First-principles data

- amorphous SiO2 with 4.1 OH per nm², reaction O-H* + HfCp(NMe2)3 → O-Hf(C5H5)(NMe2)2* + HNMe2 (HfCp(NMe2)3 = (cyclopentadienyl)tris(dimethylamido)hafnium) at a full inhibitor layer of 1,2,4-triazole (bound by triazole + OH* → C2H2N3* + H2O; 3.4 per nm²), less one molecule per cell,, 1.45 nm² cell, gas at 10 Pa: transition-state theory on optB88-vdW//r2SCAN+rVV10 (remark: not checked against measurements; one patch of a glass that a learned potential made; the slab has a lower form; with estimated vibrations) activation energy from the local Arrhenius slope for gaseous product desorption at 250 °C 0.91 eV, log10 k in s⁻¹ for the product desorption step at 250 °C 10.4
- amorphous Si3N4 film surface with NH2 and NH site densities of 4.3 and 4.3 nm⁻², respectively, reaction NH2* + CF3C2H4SH → C3H4F3S* + NH3, surface cell area 1.16 nm², p = 10 Pa: transition-state theory on r2SCAN+rVV10 (remark: not checked against measurements; its edge-sharing tetrahedra may be unusually reactive; one patch of a glass that a learned potential made; the slab has a lower form) activation energy from the local Arrhenius slope for gaseous product desorption at 250 °C 0.43 eV, log10 of the prefactor of desorption of the gaseous product in s⁻¹ at 250 °C 14.8, log10 k in s⁻¹ for the product desorption step at 250 °C 10.6